Formula; Symmetry; System; Functional; Remark; Result
NpAs2; P4/nmm; (100) surface, 3.9 Å film; LDA; -; work function 4.67 eV
tetragonal CaMg14Zr; #123; neutral O at an interstitial site (O(i)), 32-atom cell, from the pure elements; r²SCAN+rVV10; doubtful: it includes the strain energy of another functional's geometry; formation energy -4.78 eV
trigonal TaNbMoP3; #156; Hf replacing Ta (HfTa), 1 in 4; r²SCAN; -; substitution energy -0.51 eV
SnGeSi8; P1; neutral Ge-on-Si antisite (site 6 of 8), 30-atom cell; r²SCAN; -; "mean outward shift of the defect site's first shell of neighbours 0.035 Å; largest shift of a host atom 0.037 Å"
rhombohedral SnB2TiO6; #148; neutral O-site vacancy (VO), 40-atom cell; BLYP; doubtful; calculated widest gap near the Fermi level 1.124 eV
orthorhombic Ta5Ru; #65; (010) surface plane, 20.5 Å film; r²SCAN; -; "mean distance to the nearest neighbour 2.756 Å; distance between the film's outermost nuclei 18.29 Å; shortest distance between two atoms 2.672 Å"
orthorhombic TaW3S2Se6; #25; Cl replacing Se (ClSe) (site 1 of 3), 1 in 12; r²SCAN+rVV10; -; density of states within about 0.4 eV of the Fermi level 0.255 states/eV per atom
Zn8S3Se2Te3; Pm; neutral Te vacancy (site 3 of 3), 32-atom cell; LDA; -; "calculated widest gap near the Fermi level 0.842 eV; calculated gap between filled and empty levels 0.842 eV"